DFT results

Formula, Space group, Case, Method, Result
monoclinic Pb3Cu8ZnO8, C2, -, HSE06, "lattice contribution to the thermal conductivity at 300 K, maximum over all directions (Boltzmann transport, HSE06) 3.05 W/(m K)"
ZnAu2GeS4, P-4, temperature: 300, HSE06, "lattice contribution to the thermal conductivity at 300 K, maximum over all directions (Boltzmann transport, HSE06) 6.58 W/(m K); orientation-averaged phonon thermal conductivity at 300 K excluding phonon-isotope scattering (BTE with the HSE06 hybrid functional) 4.86 W/(m K); fraction of the scattering of heat-carrying phonons arising from four-phonon (4ph) processes in an HSE06 Boltzmann transport calculation at 300 K 20.9 %; phonon mean free path at which the normalized cumulative κ_L reaches 0.5 (BTE with HSE06, T = 300 K) 55.2 nm; a-axis lattice thermal conductivity at 300 K (BTE, HSE06) 3.88 W/(m K); bb component of the lattice thermal conductivity tensor at 300 K (BTE with HSE06 force constants) 3.88 W/(m K)"
monoclinic Cs2RbGaOS2, P21/c, temperature: 300, HSE06, "lattice contribution to the thermal conductivity at 300 K, maximum over all directions (Boltzmann transport, HSE06) 0.40 W/(m K); orientation-averaged phonon thermal conductivity at 300 K excluding phonon-isotope scattering (BTE with the HSE06 hybrid functional) 0.36 W/(m K); fraction of the scattering of heat-carrying phonons arising from four-phonon (4ph) processes in an HSE06 Boltzmann transport calculation at 300 K 17.7 %; phonon mean free path at which the normalized cumulative κ_L reaches 0.5 (BTE with HSE06, T = 300 K) 8.2 nm; a-axis lattice thermal conductivity at 300 K (BTE, HSE06) 0.38 W/(m K); bb component of the lattice thermal conductivity tensor at 300 K (BTE with HSE06 force constants) 0.32 W/(m K)"
layered LiNbO2, -, temperature: 300, HSE06, "lattice contribution to the thermal conductivity at 300 K, maximum over all directions (Boltzmann transport, HSE06) 23.50 W/(m K); orientation-averaged phonon thermal conductivity at 300 K excluding phonon-isotope scattering (BTE with the HSE06 hybrid functional) 17.43 W/(m K); fraction of the scattering of heat-carrying phonons arising from four-phonon (4ph) processes in an HSE06 Boltzmann transport calculation at 300 K 19.8 %; phonon mean free path at which the normalized cumulative κ_L reaches 0.5 (BTE with HSE06, T = 300 K) 19.2 nm; a-axis lattice thermal conductivity at 300 K (BTE, HSE06) 23.50 W/(m K); bb component of the lattice thermal conductivity tensor at 300 K (BTE with HSE06 force constants) 23.50 W/(m K)"